Simulation summary

CsRbK2O4 [C2] by DFT (LDA) (remark: doubtful: it includes the strain energy of another functional's geometry) => E_f -1.34 eV atom⁻¹
YTiBr6 [R3, No. 146] by DFT (LDA) (remark: doubtful: it includes the strain energy of another functional's geometry) => E_f -1.84 eV atom⁻¹
ordered W0.5Mo0.5 [C2/m, No. 12] by DFT-HSE06 (remark: doubtful: it includes the strain energy of another functional's geometry) => E_f 0.00 eV atom⁻¹
Ga5N2As3 [Imm2, No. 44] by LAK (remark: doubtful: it includes the strain energy of another functional's geometry) => E_f -0.31 eV atom⁻¹